First-principles data

Compound, Space group, Theory, Result, experiment
ReMnB, Pnma, r2SCAN, mass per unit volume 13.36 g cm⁻³; cohesive energy Ec 5.91 eV per atom; DOS(EF) 0.49 per eV per atom, -
GdCl, R-3m, r2SCAN, ΔEf -1.8 eV per atom, -
CrV2O7, C2, r²SCAN+U, mass per unit volume 3.48 g cm⁻³, -
K2TcH9, R32, r2SCAN, Bader charge on H -0.30 e, -
alpha-BeI2, -, HSE06, calculated Eg (direct) 4.99 eV, -
KPtBi, P213, HSE06, calculated band gap Eg 0.0 eV, -
Li2SrSiS4, I-42m, r2SCAN, high-frequency dielectric constant ε∞ (r2SCAN) 4.30, -
Tl2Lu2SnS5, R3m, r²SCAN+rVV10, net magnetization 0.0 μB per atom, -
PbPtTe, Pca21, r2SCAN, mean atomic volume 25 A^3/atom, -
HgTaI2Br5, P1, r²SCAN+D4, mass per unit volume 5.18 g cm⁻³; signed distance to the hull of all other phases (positive above) 33 meV/atom, -
Lu2CS, R-3m, r2SCAN, mass per unit volume 9.44 g cm⁻³; signed distance to the hull of all other phases (positive above) -268 meV/atom; cohesive energy Ec 6.36 eV per atom; DOS(EF) 0.024 per eV per atom, -
Nb2CBr2, P-3m1, rev-vdW-DF2, net magnetization 0.0 μB per atom, -
Ta8GeTe2, I4/mmm, PBE, mass per unit volume 13.20 g cm⁻³; cohesive energy Ec 6.88 eV per atom; DOS(EF) 0.95 per eV per atom, -
LuOBr, P4/nmm, "PBEsol, harmonic", "lowest Γ-point optical phonon frequency (PBEsol, negative if imaginary) 60 cm-1; ω_max(Γ) (PBEsol, no NAC) 574 cm-1; minimum phonon wavenumber over wave vectors that double the unit cell (DFT-PBEsol, negative when imaginary) 13 cm-1; largest imaginary phonon frequency from PBEsol (shown as negative, 0 if none) 0 cm-1; upper edge of the PBEsol phonon spectrum 638 cm-1; mean vibrational frequency calculated with the PBEsol functional 232 cm-1", -
TlCdBr3, Pnma, PBE, calculated band gap Eg 2.8 eV, -
CrCl2, Immm, r²SCAN+rVV10, calculated Eg (direct) 2.04 eV, -
PbSeO3, Pnma, PBE, ΔEf -1.0 eV per atom, "PbSeO3 (monoclinic, P21/m): formation enthalpy = -537.6 kJ/mol (298 K)"
TcMn6Ir6, Pmmm, r2SCAN, mean atomic volume 14 A^3/atom, -
NbTcO4, Pc, r2SCAN, ΔEf -2.3 eV per atom, -
Cr2SbAsO6, R3, HSE06, net magnetization 0.0 μB per atom, -
La2IrAu3Ga4, P4mm, r2SCAN, mass per unit volume 10.89 g cm⁻³; cohesive energy Ec 4.43 eV per atom; DOS(EF) 0.57 per eV per atom, -
TlNiCl3, R-3m, r²SCAN+rVV10, mean atomic volume 23 A^3/atom, -
Cs13Bi3F4, Im-3m, r2SCAN, calculated band gap Eg 0.0 eV, -
Na2NiTiO4, P2/m, r2SCAN, calculated Eg (direct) 1.71 eV, -